Computed values

At the HSE06 level, a vacant aluminum site (Va_Al) in theta-Al2O3 (charge -1, spin 1, on the Al site with 4 O at a mean 1.77 Å, about C2h symmetry, nucleus: Al with 4 O at 1.75 to 1.80 Å, 3.12 Å from the atom with the most spin, mean of 4 alike) (remark: the isotropic part lacks core polarization) shows an a_iso(²⁷Al) of -0.54 MHz and a ²⁷Al dipolar hyperfine coupling b (A_∥ = a_iso + 2b) of 0.29 MHz. According to r2SCAN+rVV10, wurtzite AlN containing 33.3 at.% indium relative to total cations ((0001) film at -3% biaxial strain, one quasi-random Al32In16N48 cell) (remark: this method missed its lab check) has an ε_xx^∞ (x ⊥ c) of 4.91 and an ε_zz^∞ (z ∥ c) of 5.26. At the transition-state theory on ωB97M-V//r2SCAN+rVV10 level, methoxo(methyl)bis(methylcyclopentadienyl)hafnium adsorbed on a full inhibitor layer of butylphosphonic acid (bound by BuPO3H2 + OH* → PC4H10O3* + H2O; 3.3 per nm²), less one molecule per cell, on a-HfO2 slab with 6.7 surface OH per nm² (1.19 nm² cell) (remark: not checked against measurements; one patch of a glass that a learned potential made; with estimated vibrations) shows an Arrhenius activation energy for molecular desorption (250 °C) of 1.24 eV, a log10 of the rate constant for non-dissociative desorption in s⁻¹ at 150 °C of 3.9, a log10 of the rate constant for non-dissociative desorption in s⁻¹ at 250 °C of 6.8 and a log10 of the rate constant for non-dissociative desorption in s⁻¹ at 350 °C of 8.7. At the r2SCAN molecular dynamics level, the Ga recoil in GaN (P63mc) (wurtzite structure, bonded to 4 N, 192-atom cell at 0 K, kicked about 3° off the line of one of its bonds, away from that neighbour, 67° from pointing at a bonded neighbour, 72° from the c axis, on a line that passes 1.3 Å from the Ga atom 4.3 Å ahead, one trajectory after a recoil of 24.8 eV) shows a PE at 5.37 fs, referenced to the perfect lattice of 1.18 eV, a PE at 8.1 fs, referenced to the perfect lattice of 2.16 eV, a PE at 12.28 fs, referenced to the perfect lattice of 3.77 eV, a PE at 18.09 fs, referenced to the perfect lattice of 6.37 eV, a PE at 25.94 fs, referenced to the perfect lattice of 9.85 eV and a PE at 39.04 fs, referenced to the perfect lattice of 12.86 eV. According to r2SCAN with semicore states, an O atom (bonded to 1 In, 1 Ga and 2 Zn at 1.97 to 2.23 Å) in underdense amorphous InGaZnO4 of density 4.75 g/cm³ (defect-free, quenched sample 5) (remark: such values missed their lab check; a learned potential made the glass) has a nuclear quadrupole coupling constant C_Q of ¹⁷O of -2.11 MHz. At the r2SCAN+rVV10//rev-vdW-DF2 level, the reaction cyclo[C(CCH)CCHCHCHCH]* → cyclo[C(C)CCHCHCHCH]* + CH* on Mo(110) precovered with 10.7 O per nm² (1.12 nm² cell) (remark: not checked against measurements; the layer rearranges into a higher form than its reference, and a lower one may exist; the layer has a lower arrangement that the search missed) shows a reaction energy for separately adsorbed reactants and products of -0.15 eV. According to r2SCAN ΔSCF on r2SCAN+rVV10 geometries, a surface Ru atom (bonded to 4 H and 9 Ru; 0.1 Å above the adsorbate-free surface's top heavy atom) beside intact adsorbed NH2 on 1 ML H(fcc)/Ru(0001) (coverage 0.99 per nm²) (remark: at best metastable, as a reacted form is lower; a bond of the surface opens) has a BE(Ru 3d5/2) relative to the Fermi edge with single-line experimental calibration of 279.97 eV, a ruthenium 3d5/2 core-electron binding energy shift (ΔCEBE) from the same level in the substrate of -0.03 eV, a Ru 3d5/2 CLS in the initial-state approximation, relative to the substrate peak of -0.13 eV and a relaxation contribution to the Ru 3d5/2 chemical shift with respect to the substrate peak of 0.10 eV. According to r2SCAN+rVV10, a free-standing (010) film of 6 cation layers cut from polar orthorhombic (Pca21) ZrO2 (polar axis c, with 1 × (O replaced by 2 Cl) on each face per 27 Å² cell) (remark: not checked against measurements; the k-mesh can miss a band edge) has an ionisation energy (mean of both faces) of 7.83 eV, an E_vac − E_CBM averaged over both faces of 4.61 eV and a theoretical VBM–CBM gap (counting any surface states) of 3.22 eV. According to LAK with a full core hole on r2SCAN geometries, an O atom (neighbours Ga at 1.93 Å (which has 4 O), Zn at 1.96 Å (3 O), Zn at 1.97 Å (4 O), In at 2.25 Å (6 O); 2.26 Å from the defect) at an O vacancy (charge 0; the missing O was bonded to 2 In, 1 Ga and 1 Zn; nearest metals Zn at 1.8 Å, In at 1.8 Å, Ga at 2.3 Å, In at 2.6 Å and Zn at 3.3 Å) in a-In–Ga–Zn–O with cation ratio In:Ga:Zn = 1:3:6 (remark: such values missed their lab check; a learned potential made the glass; it may ionize in a larger cell) has a defect-induced shift of the same atom's O K-edge onset of -0.31 eV and an O K-edge XAS centroid shift vs. the same atom in the defect-free structure of -0.12 eV. According to r2SCAN+rVV10//rev-vdW-DF2, SiClI2(ads) → SiI2(ads) + Cl(ads) on Si-terminated IrSi(011) (axes b < a < c) (remark: not checked against measurements) has a reaction energy for separately adsorbed reactants and products of -0.81 eV. According to r2SCAN+rVV10//rev-vdW-DF2, the reaction (CH3)3CNH2* → CH3C(CH2)(CH3)NH2* + H* on Cu(111) (remark: not checked against measurements) has a reaction energy for separately adsorbed reactants and products of 0.67 eV. At the RPBE//r2SCAN+rVV10 level, the reaction GeH4(g) → GeH3* + H* (dissociative adsorption) at the two atoms of one dimer (bare Si and bare Si) on clean Si(001)-(2×1) under −1.5% biaxial strain (2.29 nm² cell) (remark: not checked against measurements) shows an E_ads before reaction (negative = bound) of -0.03 eV and a reaction energy with the separated reactants as the zero of energy, to the product of -1.76 eV. At the r2SCAN+rVV10 level, the reaction O-H* + Mo(C6H6)2 → O-Mo(C6H6)(C6H6·H)* at a full inhibitor layer of bis(dimethylamino)dimethylsilane (bound by SiMe2(NMe2)2 + H* → SiC4H12N* + C2H7N; 2.1 per nm²), less one molecule per cell, on amorphous SiO2 with 4.1 OH per nm² (1.45 nm² cell) (remark: a spectator ligand has slipped on or left its metal; one patch of a glass that a learned potential made; the reference layer relaxed to a lower form; the slab has a lower form) shows a Bader charge of the reacting O atom at the transition state of -1.45 e, a Bader charge of the reacting H atom at the transition state of 0.19 e, a Bader charge of the reacting Mo atom at the transition state of 1.18 e and a Bader charge of the reacting C atom at the transition state of -0.12 e. According to r2SCAN-D4//ωB97X-D3(BJ), the gas-phase dissociative ionization e⁻ + Ni(dmamp)2 → Ni(dmamp)⁺ + dmamp + 2 e⁻ (dmamp: 1-dimethylamino-2-methyl-2-propoxo) (remark: not checked against measurements) has a thermochemical reaction threshold ΔE(0 K) of 10.61 eV. At the ωB97X-D3(BJ) level, TS(MoO2Cl2 + Si2H6 → MoO(SiH3O)(SiH3)Cl2, gas-phase addition) (singlet path) shows a magnitude of the imaginary wavenumber of 276 cm^-1, a Mo–Si bond length (additional bond between the reactants) of 2.84 Å, a MBO(Mo–Si) for the additional bond between reactants 1 and 2 of 0.31 and a Σq_Hirshfeld (atoms of reactant 1) of -0.12 e. At the r2SCAN on r2SCAN+rVV10 geometries level, a C atom (bonded to 3 H and Ga; one of 2 alike) of intact adsorbed GaMe3 on clean AlN(10-10) slab (coverage 1.08 per nm²) (remark: partly dissociated, with a bond stretched by over 18%; at best metastable, as a reacted form is lower) shows a ground-state q_Bader(C) of -0.34 e, a Bader charge on core-ionised C, counting the hole's positive charge of -1.21 e and an increase in the adsorbate's Bader electron population with the core hole (an overestimate of the charge transfer) of 0.15. According to r2SCAN + T-matrix and Boltzmann transport, a substitutional phosphorus impurity at the nitrogen site (P_N) in cubic BN (neutral) (remark: this method missed its lab check) has a defect concentration for a 10% reduction in lattice thermal conductivity at 300 K of 1.1e+19 cm^-3 and a defect concentration for a 50% reduction in lattice thermal conductivity at 300 K of 2.3e+20 cm^-3. According to B2GP-PLYP-D3(BJ)//ωB97X-D3(BJ), the gas-phase dissociative electron attachment e⁻ + TiCl(OMe) → Ti(OMe)⁻ + Cl (remark: not checked against measurements) has a thermochemical reaction threshold ΔE(0 K) of 4.67 eV. According to CCSD(T)//ωB97X-D3(BJ), dissociative electron ionisation of an isolated Ru(CO)3(N2) molecule into Ru(CO)3⁺, neutral N2 and 2 outgoing electrons (remark: not checked against measurements; some of this molecule's thresholds have a large triples correction) has a thermochemical reaction threshold ΔE(0 K) of 8.41 eV. According to r2SCAN-D4//ωB97X-D3(BJ), the gas-phase ion-pair formation e⁻ + TiF3(NMe2) → TiF3⁻ + NMe2⁺ + e⁻ (remark: not checked against measurements; a ground state's spin is unsure; the ion is taken intact, though it has a lower isomer) has a thermochemical reaction threshold ΔE(0 K) of 11.03 eV. At the transition-state theory on rev-vdW-DF2//r2SCAN+rVV10 level, the reaction Ru(PhEt)(Et-chd) → RuC8H12* + C8H10* (Ru(PhEt)(Et-chd) = (1-ethyl-1,4-cyclohexadiene)(ethylbenzene)ruthenium) on a-Ta2O5 slab with 4.7 surface OH per nm² (1.27 nm² cell, gas at 10 Pa) (remark: this method missed its lab check on sticking probabilities; a by-product's leaving isn't counted; a lower path may exist; crowded by its periodic images; one patch of a glass that a learned potential made; the product can fall back, so it assumes a further step that takes 1 s; the saddle may be that of another motion; the slab has a lower form; with estimated vibrations) shows a common logarithm of the net per-site reaction rate in s⁻¹ at 150 °C, competition from other reactions ignored of -16.3, a common logarithm of the net per-site reaction rate in s⁻¹ at 250 °C, competition from other reactions ignored of -16.2, a common logarithm of the net per-site reaction rate in s⁻¹ at 350 °C, competition from other reactions ignored of -16.1 and a common logarithm of the net per-site reaction rate in s⁻¹ at 450 °C, competition from other reactions ignored of -16.1. According to ωB97M-V without VV10//ωB97X-D3(BJ), gaseous GaMe2(CH2SiMe3) (name: dimethyl(trimethylsilylmethyl)gallium) (remark: not checked against measurements) has an orientationally averaged static electronic polarizability of 19.2 Å³. According to a collision-limit estimate on r2SCAN-D4//PBE0-D3(BJ), the gas-phase reaction TiCl2(OiPr)2 → TiCl2(OiPr) + OiPr (remark: not checked against measurements) has a common logarithm of an upper bound on the high-pressure-limit rate constant in s⁻¹ at 200 °C of -24.8, a common logarithm of an upper bound on the high-pressure-limit rate constant in s⁻¹ at 300 °C of -16.9 and a common logarithm of an upper bound on the high-pressure-limit rate constant in s⁻¹ at 400 °C of -11.3. At the HSE06 (partly with r2SCAN force constants) + T-matrix and Boltzmann transport level, a substitutional nitrogen impurity at the phosphorus site (N_P) in cubic BP (neutral) (remark: the same calculation in r2SCAN missed its lab check) shows a lattice contribution to the thermal conductivity at 300 K with 1 × 10¹⁷ defects per cm³ of 535 W/m·K, a phononic thermal conductivity at 300 K with 1 × 10¹⁸ defects per cubic centimeter of 533 W/m·K, a phonon thermal conductivity at 300 K and a defect density of 1 × 10¹⁹ cm⁻³ of 512 W/m·K, a κ_ph (T = 300 K, N_def = 1 × 10²⁰ cm⁻³) of 398 W/m·K and a phonon heat conductivity for 1 × 10²¹ defects per cubic centimeter at 300 K of 200 W/m·K.